DFT results

We ran r2SCAN on Cs3AlGa2Bi3H3 (space group R3) and found that its incompressibility is 24 GPa.

We ran PBEsol on GaPd₄Y₅ (space group P4/mmm) and found that its incompressibility is 93 GPa.